Computed values

r2SCAN predicts that the (001) facet of CaFe2O4-type calcium gallate has a surface energy of 1.31 J/m2.